Simulation summary

compound & system & functional & remark & barrier height from the molecule's lowest-energy configuration adjacent to the bond [eV] \\
\hline
amorphous GeSe & reaction Ge-Ge + H2S → Ge-SH + H-Ge of one molecule with one Ge-Ge bond, at one 2.6 Å bond picked as typical, with the attacked Ge bonded to 3 Se and 1 Ge, and the leaving Ge to 2 Se and 1 Ge at angles of 94° and 103° to the bond & rev-vdW-DF2 on r2SCAN+rVV10 geometries & barely checked against measurements; a learned potential made the glass; other bonds change too; probably about 0.2 eV too low, to judge by coupled cluster on molecules; includes the molecule's move from another atom, where it may react more easily; the attacked bond doesn't fully break & 1.05 \\